Simulation summary

Within r²SCAN+rVV10, a (100)-oriented surface of Al₂Mn₄CdBi₂PbO₁₆ [Pm] is found to have a surface energy of 0.36 J/m².
Within DFT-r2SCAN, a (10-13)-oriented surface of Cu₄LaBa [P6/mmm] is found to have a surface energy of 0.81 J/m².
Cu₂LiPS₄ [I-42m] was studied in DFT-HSE06, where its formation energy equals -0.63 eV per atom.
Rh₄Pd₂₀Te₁₅ [P1] (no spin) was studied in DFT-r2SCAN, where its density equals 8.86 g/cm³, its cohesive energy equals 3.84 eV/atom and its states at Fermi level equals 0.437 per eV per atom.
Within DFT-r2SCAN, a (112)-oriented surface of AlCuBPN₄ [I-4] (remark: may be polar) is found to have a surface energy of 2.12 J/m².
ThCaBr₆ [Pmma] was studied in r²SCAN+rVV10, where its volume equals 29.1 Å³ per atom.
Be₁₃C₅N₂ [Cm] was studied in DFT-r2SCAN, where its volume equals 7.0 Å³ per atom.
Within r²SCAN+rVV10, Zr₉Bi₆Te₁₆ [P-1] is found to have a formation energy of -0.83 eV per atom.
Within DFT-r2SCAN, AlBe₂Si₂N₅ [P2₁] is found to have a volume of 8.8 Å³ per atom.
Within DFT-HSE06, Sr₃ONF [Imm2] is found to have a calculated band gap of 2.50 eV.
PbTi2O6 [P-31m] was studied in DFT-HSE06, where its calculated least direct gap equals 2.90 eV and its calculated band gap with spin-orbit coupling equals 2.50 eV.
Al₂NiSiO₆ [R3] was studied in r²SCAN+U, where its bulk modulus equals 252 GPa.
BaLiAs [P-6m2] was studied in DFT-HSE06, where its calculated least direct gap equals 1.22 eV and its calculated band gap with spin-orbit coupling equals 1.20 eV.
Ni₃MnN [Pm-3m] was studied in DFT-r2SCAN, where its density equals 7.66 g/cm³, its energy above competing phases equals 96 meV/atom, its cohesive energy equals 4.54 eV/atom and its states at Fermi level equals 0.73 per eV per atom.
Within r²SCAN+rVV10, ZrCaSb [P4/nmm] is found to have a bulk modulus of 66 GPa.
Within DFT-r2SCAN, a (110)-oriented surface of TcCdY₆Si₈O₂₈ [P1] is found to have a surface energy of 1.21 J/m².
Within r²SCAN+U+rVV10, Ta2MoO6 [P-31m] is found to have a bulk modulus of 198 GPa.
Within DFT-r2SCAN, Hf₈N₅ [P-4m2] is found to have a calculated band gap of 0.00 eV.
Ir₉LaRb₁₀O₃₀ [R-3m] was studied in DFT-r2SCAN, where its shear modulus equals 15 GPa and its Young's modulus equals 41 GPa.
Within DFT-r2SCAN, Ca2Au3Sb [Pmm2] is found to have a shear modulus of 25 GPa and a Young's modulus of 67 GPa.
Within DFT-r2SCAN, a (111)-oriented surface of Zn₃Ni₂₀B₆ [Fm-3m] (no spin) is found to have a surface energy of 2.24 J/m².
Au₇Sr₄ [P2/m] was studied in r²SCAN+rVV10, where its bulk modulus equals 50 GPa.
Within DFT-r2SCAN, a (001)-oriented surface of NbHfSi [I4/mmm] is found to have a surface energy of 2.10 J/m².
Within DFT-r2SCAN, the (120) surface of TbRu2P [Pnma] is found to have a surface energy of 1.66 J/m².
Within r²SCAN+rVV10, 4H-GaAs is found to have a shear modulus of 48 GPa and a Young's modulus of 118 GPa. When GaAs (F-43m) is measured, the shear modulus is 47 GPa (polycrystal, 298 K) and the Young's modulus is 124 GPa.
Within DFT-r2SCAN, the (001) surface of ZrGeSb [P4/nmm] is found to have a work function of 4.91 eV.
Dilute-limit Ag incorporation in VHf₃C₄ [C2/m] was studied in DFT-r2SCAN, where its heat of solution of Ag on C's site equals 3.25 eV, its heat of solution of Ag on C's site at saturation equals 3.25 eV and its change of volume by one atom of Ag on C's site equals 15.7 Å³.
CoCsGeO₄ [Pna2₁] was studied in r²SCAN+U (remark: the crystal is unstable), where its energy to give off O2 equals -0.22 eV per molecule.
Within DFT-r2SCAN, a neutral V_N center in W₇TiSi₁₃N₂₈ [R3] is found to have a change of the net moment by a vacancy of 1 μB.
ordered Cd₀.₅Zn₀.₅Te [I-42d] was studied in an optimally tuned hybrid with spin-orbit coupling, where its calculated band gap equals 1.92 eV.
Within DFT-r2SCAN, a (11-20)-oriented surface of Re₅W₃Zr₄ [R-3m] is found to have a surface energy of 3.05 J/m².
Mg2Zn [Fddd] was studied in DFT-r2SCAN, where its magnetic moment equals 0.00 μB per atom.